{"formula": "Ni adatom on free-standing 1H-MoTe2 monolayer with a Mo monovacancy", "case": "at its landing site", "xc": "r²SCAN+rVV10", "remark": "the spin state depends on the k-mesh", "Hirshfeld moment of Ni [μB]": 0.02, "net spin moment [μB]": 0}
{"formula": "lone nickel atom on a free-standing one-layer 1T-HfSe2 membrane with two Se vacancies, one in each face and as near each other as possible", "case": "at its landing site", "xc": "r²SCAN+rVV10", "remark": "the spin state depends on the k-mesh", "Hirshfeld moment of Ni [μB]": 0.03, "net spin moment [μB]": 2}